{"compound": "hafnium triselenide (HfSe3)", "space_group": "P2_1/m", "method": "r2SCAN+D3(BJ)", "shortest Hf–X distance (X in the first shell) [Å]": 2.701, "maximum first-shell bond length around hafnium [Å]": 2.869}